Computed values

[PBEsol] BeCd2Te3 (P3m1): cell parameter a = 4.372 Å, length of lattice vector c = 10.89 Å
[PBE+D3(BJ)] Sb₃AsO₆ (P2₁) (remark: doubtful): cell parameter a = 4.387 Å